Crystal	Symmetry	System	Functional	Remark	Result
Cs2Ni3S4	Fmmm	-	PBEsol+DMFT	-	maximum PM-phase persistent d-shell moment 0.024 μB; largest instantaneous d-shell moment m_inst 0.958 μB
MgNiN	P42/mmc	Mn substituting for Mg, 1 in 8	PBEsol+DMFT	-	maximum PM-phase persistent d-shell moment 2.496 μB; largest instantaneous d-shell moment m_inst 3.005 μB
Ba2NiF6	-	thin (0001)-oriented layer, roughly 9 angstroms thick, using the ordered phase's crystallographic axes, outermost barium atoms replaced by calcium	PBEsol+DMFT	-	maximum PM-phase persistent d-shell moment 1.923 μB; largest instantaneous d-shell moment m_inst 1.943 μB
LaNiSiN	P4/nmm	neutral V_La defect, 32-atom host supercell	PBEsol+DMFT	-	maximum PM-phase persistent d-shell moment 0.079 μB; largest instantaneous d-shell moment m_inst 0.992 μB
FeGa3	P4_2/mnm	Sc_Ga defect (2-fold site), 1 out of 24	PBEsol+DMFT	-	maximum PM-phase persistent d-shell moment 0.094 μB; largest instantaneous d-shell moment m_inst 1.695 μB
PdPtGe	I-4m2	-	PBEsol+DMFT	-	maximum PM-phase persistent d-shell moment 0.000 μB; largest instantaneous d-shell moment m_inst 0.755 μB; quasiparticle mass enhancement 1/Z 1.011
epsilon-FeSi	P2_13	Ti_Fe defect, 6.25% Ti doping	PBEsol+DMFT	-	maximum PM-phase persistent d-shell moment 0.495 μB; largest instantaneous d-shell moment m_inst 1.685 μB
Rb2MgMnF6	P4/mmm	Ca substituting for Mg, 1 in 4	PBEsol+DMFT	not the ground state	maximum PM-phase persistent d-shell moment 4.914 μB; largest instantaneous d-shell moment m_inst 4.922 μB
CrWTiHf2N5	Imm2	-	PBEsol+DMFT	-	maximum PM-phase persistent d-shell moment 2.121 μB; largest instantaneous d-shell moment m_inst 2.648 μB
spinel Ni2GeO4	-	Cl_O defect, 1 out of 32	PBEsol+DMFT	-	maximum PM-phase persistent d-shell moment 1.876 μB; largest instantaneous d-shell moment m_inst 1.909 μB
Ru2ZnO6	P42/mnm	Ir substituting for Ru, 1 in 8	PBEsol+DMFT	-	maximum PM-phase persistent d-shell moment 0.660 μB; largest instantaneous d-shell moment m_inst 1.798 μB
AlB2-type MnB2	-	-	PBEsol+DMFT	not the ground state	maximum PM-phase persistent d-shell moment 1.864 μB; largest instantaneous d-shell moment m_inst 2.537 μB